{"compound": "β-silicon nitride", "space_group": "No. 176", "system": "B replacing Si adjacent to the H interstitial, charge -1, spin 1/2, about C1 symmetry, nucleus: N with 3 Si at 1.73 to 1.74 Å, 2.5 Å from the atom with the most spin", "method": "PBEsol on HSE06 geometries", "remark": "this charge is never the stable one", "a_iso(¹⁴N) [MHz]": 3.40, "b(¹⁴N) in A∥ = a + 2b [MHz]": 2.35, "¹⁴N NQCC [MHz]": -2.18, "site spin magnetisation (Voronoi-cell integration) [electrons]": 0.040}